Simulation summary

formula	space group	case	theory	result
MgAgAl	Imma	-	r²SCAN+rVV10	density of states N(E) averaged over approximately E_F ± 0.4 eV 0.241 states/eV per atom
Y6C2NO3	C2/m	-	BLYP	density of states N(E) averaged over approximately E_F ± 0.4 eV 0.150 states/eV per atom; Y2NO–Y2CO mixing energy (R-3m endmembers as reference) -31.09 meV per atom
Bi2Sb4As3Se3	P-1	-	hybrid DFT (HSE06)	density of states N(E) averaged over approximately E_F ± 0.4 eV 0.378 states/eV per atom
ScHfP2	C2/m	-	DFT (LDA)	density of states N(E) averaged over approximately E_F ± 0.4 eV 0.352 states/eV per atom
La3Pt6Cu2Au	C2/m	-	hybrid DFT (HSE06)	density of states N(E) averaged over approximately E_F ± 0.4 eV 0.205 states/eV per atom
MnIrPtAu	Pmmm	-	hybrid DFT (HSE06)	density of states N(E) averaged over approximately E_F ± 0.4 eV 0.589 states/eV per atom; largest atomic spin magnetic moment 4.386 μ_B
WAuSe4	P2/m	with the lattice vectors of CrAuSe4	DFT (LDA)	density of states N(E) averaged over approximately E_F ± 0.4 eV 0.483 states/eV per atom
Pt3O8	R-3	-	LAK	density of states N(E) averaged over approximately E_F ± 0.4 eV 0.589 states/eV per atom
CuRhPt4Al6	I4/mmm	-	BEEF-vdW	density of states N(E) averaged over approximately E_F ± 0.4 eV 0.341 states/eV per atom
A15 Mo3Ge	Pm-3n	-	mBEEF	density of states N(E) averaged over approximately E_F ± 0.4 eV 0.469 states/eV per atom
Sr3CaAg6In2	Pm	-	GAM	density of states N(E) averaged over approximately E_F ± 0.4 eV 0.558 states/eV per atom; Sr2Ag3In–Ca2Ag3In mixing energy (Cm endmembers as reference) 3.154 meV per atom
Cu2HgSnSeS2Te	Cm	-	DFT (PBEsol)	density of states N(E) averaged over approximately E_F ± 0.4 eV 0.160 states/eV per atom; G_H 21.25 GPa; Hill Young's modulus E_H 57.39 GPa; ω_max(Γ) of the simulation cell 293.2 cm⁻¹; Cu2HgSnSe3Te–Cu2HgSnS3Te mixing energy (Cm endmembers as reference) 8.032 meV per atom; VRH Poisson's ratio 0.350
ScMnNi2	P4/mmm	-	hybrid DFT (HSE06)	density of states N(E) averaged over approximately E_F ± 0.4 eV 0.291 states/eV per atom; spin polarisation near the Fermi level 13.54 %; ω_max(Γ) of the simulation cell 288.3 cm⁻¹; largest atomic spin magnetic moment 4.200 μ_B
AlB2-type MgB2	P6/mmm	-	vdW-DF-cx	density of states N(E) averaged over approximately E_F ± 0.4 eV 0.230 states/eV per atom
VAuAl	Cmcm	-	DFT (r2SCAN)	density of states N(E) averaged over approximately E_F ± 0.4 eV 0.528 states/eV per atom; spin polarisation near the Fermi level 41.97 %; ω_max(Γ) of the simulation cell 324.5 cm⁻¹; largest atomic spin magnetic moment 2.418 μ_B
HfTaPdSb3	I2_12_12_1	-	r²SCAN+SOC	density of states N(E) averaged over approximately E_F ± 0.4 eV 0.528 states/eV per atom